DFT results

We ran DFT-PBEsol on BaYCuS2Te (Cmcm) and found that its electron effective mass m* is 0.69 m_e.